Calculated properties

crystal; symmetry; experiment; theory; remark; result
tau-MnAl; P4/mmm; MnAl (τ, P4/mmm): ordered moment 1.94 μB (for Mn); r2SCAN+rVV10; -; "density of states within about 0.4 eV of the Fermi level 0.515 states/eV per atom; spin polarisation near the Fermi level -41.36 %; largest spin moment on one atom 2.828 μB"
V₂Ru; P-3m1; -; HSE03; doubtful: the average over energy may be far from the value at the Fermi level itself, and can even change the other way; density of states within about 0.4 eV of the Fermi level 0.463 states/eV per atom